DFT results

We ran RPA@r2SCAN on monoclinic Li4S3OH4 in #6 (remark: doubtful: the cell and its end members may not have kept one structure) and found that its mixing enthalpy with respect to Ama2 LiOH and Ama2 LiSH is 23.59 meV atom⁻¹.